V_O containing one H in a-In2O3 (averaged over sites) was studied in DFT (r2SCAN) (remark: a learned potential made the glass; not checked against measurements; in r2SCAN it would probably ionise first at most sites), where its lowest saddle-point energy relative to the initial site for one H hop between metals, q = +1 equals 1.74 eV.
*AlI3 → *AlI2 + *I on the Al/Rh-terminated RhAl(110) facet was studied in rev-vdW-DF2 (remark: this method missed its lab check; it probably has a faster way to split; no saddle, as the path falls straight to the products; the top lies below the separated reactants or products), where its Ea along the proposed path (from the adsorbed reactant) equals -0.09 eV and its barrier along the proposed path, relative to the gas-phase reactant equals -3.16 eV.
the AlCl3/amorphous SiO2 adsorption system, dried surface with strained, exposed silicon and 1.4 free OH per nm² (adsorbed as the whole molecule, 0.69 per square nanometre) was studied in rev-vdW-DF2//r2SCAN+rVV10 (remark: the same calculation in r2SCAN+rVV10 missed its lab check; one small patch, and a learned potential made the glass; the surface is metastable, as it has a lower form; at best metastable, as a reacted form is lower in r2SCAN+rVV10), where its adsorption energy referenced to half a gas-phase Al2Cl6 molecule equals -0.74 eV.
Within rev-vdW-DF2, Ir(acac)(CO)2 adsorbed on Ir(211) (acac: acetylacetonate) is found to have a ΔZPVE on adsorption of -0.09 eV, a net atoms-in-molecules (AIM) charge of the adsorbate of -0.45 e, an adsorption-induced work function shift Δφ for a surface area of 1.82 nm² per adsorbate of -0.24 eV and a harmonic ν_max of the adsorbate of 3050 cm-1.